First-principles data

| Crystal | Theory | Remark | Result |
|---|---|---|---|
| CH<sub>2</sub>CC* → CH<sub>2</sub>* + C2* on the Si-terminated C49-TiSi<sub>2</sub>(021) surface (a < c < b) | harmonic transition-state theory on optB88-vdW//rev-vdW-DF2 | the same calculation in rev-vdW-DF2 missed its lab check on barriers | log10 of the forward rate constant in s⁻¹ (200 °C) 0.7; log10 of the forward rate constant in s⁻¹ (300 °C) 2.8; log10 of the forward rate constant in s⁻¹ (400 °C) 4.2; log10 of the backward rate constant in s⁻¹ (300 °C, per site at unit coverages) 5.5 |
| N(CH<sub>3</sub>)<sub>2</sub>* → CH<sub>3</sub>NCH<sub>2</sub>* + H* on Mo(110) | harmonic transition-state theory on rev-vdW-DF2 | this method missed its lab check on barriers | log10 of the forward rate constant in s⁻¹ (200 °C) 7.1; log10 of the forward rate constant in s⁻¹ (300 °C) 8.1; log10 of the forward rate constant in s⁻¹ (400 °C) 8.8; log10 of the backward rate constant in s⁻¹ (300 °C, per site at unit coverages) 0.2 |
| BCl<sub>3</sub>* → BCl<sub>2</sub>* + Cl* on Ru(0001) | harmonic transition-state theory on RPBE//rev-vdW-DF2 | - | log10 of the forward rate constant in s⁻¹ (200 °C) 12.2; log10 of the forward rate constant in s⁻¹ (300 °C) 12.3; log10 of the forward rate constant in s⁻¹ (400 °C) 12.4; log10 of the backward rate constant in s⁻¹ (300 °C, per site at unit coverages) 4.7; log10 of the reaction probability per collision from the gas (300 °C) -1.6 |
| BBB* → B2* + B* on Rh(211) | harmonic transition-state theory on optB88-vdW//rev-vdW-DF2 | the same calculation in rev-vdW-DF2 missed its lab check on barriers; the surface itself rearranges; the saddle has no imaginary mode on a rigid slab | log10 of the forward rate constant in s⁻¹ (200 °C) 9.9; log10 of the forward rate constant in s⁻¹ (300 °C) 10.4; log10 of the forward rate constant in s⁻¹ (400 °C) 10.8 |